With r²SCAN+rVV10, we obtain for Pb4SeCl6 (Cm) a splitting of the top two valence bands of 0.19 eV.
With r²SCAN+U, we obtain for KCu5V3O13 (P-1) a formation energy from the elements of -1.7 eV/atom.
With r²SCAN+rVV10, we obtain for YCeK2Se4 (#10) a stiffness coefficient c46 of 9.6 GPa.
With r²SCAN, we obtain for NiHfB4 (#55) an average imaginary part of the interband relative permittivity (800–2500 nm) of 33.